formula & space group & case & functional & remark & surface energy [J/m²] \\
\hline
Sc$_{6}$Co$_{16}$Si$_{7}$ & Fm-3m & (311) slab & DFT-r2SCAN & - & 2.29 \\
Cu2ZnGeTe4 & I-42m & (102) surface & DFT-r2SCAN & - & 0.39 \\
MgCoAl$_{4}$ & Pmma & (101) slab, nonmagnetic calculation & DFT-r2SCAN & - & 1.27 \\
SrGaGe & P6$_{3}$/mmc & (10-13) slab & DFT-r2SCAN & - & 0.69 \\
MgPt$_{2}$Al & P4/mmm & (103) slab & DFT-r2SCAN & - & 1.42 \\
brezinaite (Cr$_{3}$S$_{4}$) & - & (20-1) slab & DFT-r2SCAN & - & 0.51 \\
BaPtGa & P2$_{1}$3 & (201) slab & DFT-r2SCAN & - & 0.74 \\
CsCuSe$_{4}$ & P2$_{1}$2$_{1}$2$_{1}$ & (001) slab & DFT-r2SCAN & - & 0.14 \\
AsN$_{9}$ & P2$_{1}$/c & (001) slab & r2SCAN+rVV10 & - & 0.16 \\
ZnScGaO4 & R3m & (10-11) surface & DFT-r2SCAN & - & 1.20 \\
Ti$_{2}$NbO$_{6}$ & P4$_{2}$/mnm & (110) slab & DFT-r2SCAN & - & 0.68 \\
NaSn$_{2}$Se$_{3}$ & C2/m & (10-1) slab & r2SCAN+rVV10 & - & 0.31 \\
V$_{5}$CAs$_{3}$ & P6$_{3}$/mcm & (11-22) slab & DFT-r2SCAN & - & 1.15 \\
YInTe$_{2}$ & R-3m & (0001) slab & DFT-r2SCAN & may be polar & 0.47 \\
B20 MnSi & - & (100) slab & DFT-r2SCAN & - & 1.86 \\
ordered Ag$_{2}$Cd$_{0.125}$Zn$_{0.875}$SiSe$_{4}$ & I-4 & (103) slab & DFT-r2SCAN & - & 0.42 \\
Pb24O23S & Amm2 & (102) surface & r2SCAN+rVV10 & - & 0.34 \\
AgSn$_{3}$Se$_{4}$ & Cmmm & (110) slab & RPBE & - & 0.10 \\
TaNb$_{4}$W$_{4}$ & I4/mmm & (100) slab & DFT-r2SCAN & - & 3.23 \\
HfZr2N2 & C2/m & (010) surface & DFT-r2SCAN & - & 1.65 \\
ZnAl$_{2}$GeN$_{4}$ & Pmn2$_{1}$ & (100) slab & DFT-r2SCAN & - & 2.22 \\
FeCo$_{6}$ & R-3 & (0001) slab & DFT-r2SCAN & - & 2.43 \\
Fe$_{7}$Al$_{12}$ & P-1 & (011) slab & DFT-r2SCAN & - & 1.79 \\
Hf2SiAs3 & P-4m2 & (001) surface & r2SCAN+rVV10 & - & 1.10 \\
Nb$_{4}$Ni$_{5}$Sn$_{5}$ & I-4 & (231) slab, nonmagnetic calculation & DFT-r2SCAN & may be polar & 1.93 \\
PtCu$_{6}$ & R-3m & (10-17) slab & DFT-r2SCAN & - & 1.59 \\
BaAgTe$_{2}$ & P4/nmm & (102) slab & DFT-r2SCAN & - & 0.35 \\
SrAu$_{2}$O$_{4}$ & I4$_{1}$/a & (121) slab & DFT-r2SCAN & - & 1.33 \\
Ti$_{2}$Te & Pnma & (101) slab & DFT-r2SCAN & - & 1.01 \\
Cr$_{3}$Si$_{4}$ & I4/mmm & (110) slab, nonmagnetic calculation & DFT-r2SCAN & - & 1.93 \\
Zr2Ni2Ag & P4/mbm & (210) surface, no spin & DFT-r2SCAN & - & 1.93 \\
BiSc$_{3}$S$_{6}$ & P2$_{1}$/m & (100) slab & r2SCAN+rVV10 & - & 0.75 \\